| Crystal | Case | Method | Remark | Result |
|---|---|---|---|---|
| amorphous InGaZnO4 with a low mass density of 5.53 g cm⁻³ | O atom (bonded to 1 In and 2 Ga; 1.97 Å from the defect) at interstitial H (charge -1; as a hydroxyl; nearest metals Ga at 2.3 Å, Ga at 2.4 Å, Ga at 3.0 Å, Ga at 3.0 Å and Ga at 3.1 Å) | LAK on r²SCAN geometries | such values missed their lab check; a learned potential made the glass; metals trap two of the electrons, and in HSE06 such forms are almost never as stable as charge +1; includes a lasting rearrangement of the glass | quadrupole coupling C_Q of ¹⁷O 4.12 MHz |
| C2H4N4 dissolved in water | singlet, protonated at ring N; ligand, in any protonation state: 3-amino-1,2,4-triazole | B3LYP-D4/C-PCM with no outer waters | - | N-H bond length of the most positive H 1.018 Å; zero-point energy 200.9 kJ/mol |